Computed values

RPBE gives aluminium arsenide (AlAs) (space group No. 216) ([111] tensile test under a steady hydrostatic tensile preload of 2 GPa, otherwise free to deform, stress and strain zeroed after preloading) a true stress at 1% elongation of 1.10 GPa, a true stress at 2.5% elongation of 2.70 GPa, a true stress at 5% elongation of 5.12 GPa, a true stress at 7.5% elongation of 7.15 GPa, a true stress at 10% elongation of 8.68 GPa and a true stress at 12.5% elongation of 9.62 GPa.

rev-vdW-DF2 gives an ordered monolayer of the alcohol C10H5F17O (R-OH → RO* + H*, R = 1H,1H,2H,2H-perfluorodecyl, H* on a surface anion) on bare α-Al2O3(1-102) (2.74 molecules per nm², 2 per cell) (remark: not checked against measurements) a monolayer formation energy per molecule from the uncoated substrate and the vapor (negative values favorable) of -2.38 eV and a grafting energy per unit area from the vapour onto the ungrafted surface (negative = favourable) of -6.5 eV/nm².

DFT-HSE06 gives H interstitial near the Si<sub>2</sub>N<sub>2</sub>O–Si(001) interface (d = 5.6 Å into Si from interface 1, 2-fold Si coordination for q = +1, 1-fold for q = -1) (remark: one site in one model; this method missed its lab check) a 29Si isotropic hyperfine interaction at the main spin-bearing atom, charge state 0 of -122.6 MHz.

r2SCAN on r2SCAN+rVV10 geometries predicts that intact adsorbed SiH2I2 on adsorbate-free cubic-phase TaN(100) with structural distortion (adsorbate coverage of 0.65 per nm²) (remark: the thin slab distorts; the surface is metastable, as it has a lower form; at best metastable, as a reacted form is lower) has a post-adsorption work function φ of 3.58 eV.

r2SCAN-D4/SMD//B3LYP-D4 gives Si-N bond scission by aqueous H<sub>3</sub>PO<sub>4</sub> in Si(NH<sub>2</sub>)<sub>2</sub>(OH)-NHSiH<sub>3</sub> (a model cluster for Si3N4) (extra explicit waters: 6, etchant: 1 M, mechanism: associative) (remark: this method missed its lab check) a G(reactant complex) − G(separated reactants) at 25 °C of -20.4 kJ/mol, a free energy of the Si–O bond-forming transition state TS1 relative to the isolated reactants at 25 °C of 15.4 kJ/mol, a free energy of intermediate 1 (adduct) at 25 °C with respect to the separated reactants of -34.1 kJ/mol, a ΔG(separated reactants → TS2) at 25 °C with 2 H transfers in TS2 of -22.6 kJ/mol, a G<sub>rel</sub> of intermediate 2 (adduct, 25 °C, reference: reactants at infinite separation) of -62.7 kJ/mol and a free-energy change at 25 °C on going from the isolated reactants to the third transition state (formation of the Si-O bond) of -16.9 kJ/mol.

r2SCAN molecular dynamics predicts that the recoil ejection of Hf from the surface of (-111) surface of monoclinic HfO<sub>2</sub>, hydroxylated with 2.3 terminal and 2.3 bridging OH groups per nm², after exchange of OH for Cl at 0.8 per nm² (out-of-plane outward kick to Hf, recoil energy 23.75 eV, surface bonds 6 Hf-O and 1 Hf-Cl, 1.91 Å below the highest atom, 1.31 nm² cell, T 0 K, one MD run) has a ΔE<sub>pot</sub> at 10.3 fs of 1.79 eV, a ΔE<sub>pot</sub> at 20.8 fs of 4.46 eV, a ΔE<sub>pot</sub> at 32.8 fs of 7.11 eV, a ΔE<sub>pot</sub> at 46.3 fs of 9.97 eV, a ΔE<sub>pot</sub> at 64.3 fs of 13.05 eV and a ΔE<sub>pot</sub> at 86.8 fs of 14.23 eV.

harmonic transition-state theory on optB88-vdW//rev-vdW-DF2 gives H<sub>2</sub>O<sub>2</sub>(ad) → 2 OH(ad) on Rh(111) (PF<sub>3</sub> precoverage: 3.0 nm⁻²) (periodic surface cell of 1.01 square nanometres) (remark: the same calculation in rev-vdW-DF2 missed its lab check on clean surfaces' barriers) a decadic logarithm of the forward rate coefficient in s⁻¹ at 200 °C of 11.4, a decadic logarithm of the forward rate coefficient in s⁻¹ at 300 °C of 11.5, a decadic logarithm of the forward rate coefficient in s⁻¹ at 400 °C of 11.6 and a log10 of the reverse rate constant in s⁻¹ at 300 °C, per site at unit coverages of -12.2.

HSE06 (partly with r2SCAN force constants) + T-matrix and Boltzmann transport predicts that Pt on Ga's site in wurtzite GaN (space group P63mc) (charge -1, 2 unpaired electrons, no free-carrier scattering, averaged over directions) (remark: the same calculation in r2SCAN missed its lab check on dopants that give free carriers; the defect's scattering is probably a little low; leaves out scattering by the defect's spin or reorientation) has a phononic thermal conductivity at 300 K with 1 × 10¹⁷ defects per cubic centimeter of 233 W/(m·K), a phonon thermal conductivity at 300 K and a defect density of 1 × 10¹⁸ cm⁻³ of 213 W/(m·K), a phonon contribution to the thermal conductivity at 300 K with 1 × 10¹⁹ defects per cm³ of 156 W/(m·K) and a lattice heat conductivity for 1 × 10²⁰ defects per cubic centimetre at 300 K of 63.2 W/(m·K).